DFT results

r2SCAN run on SnLa3LiS7 (P6_3, No. 173) finished: B/G = 2.14, longitudinal wave speed c_L = 4.49 km s⁻¹, shear-wave speed c_s = 2.41 km s⁻¹, average sound velocity = 2.69 km s⁻¹, Debye temperature T_D = 280 K, minimum lattice contribution to the thermal conductivity = 0.63 W/mK
HSE06 run on Ba7ScB6O18 (R-3, No. 148) finished: theoretical band gap E_g = 0.00 eV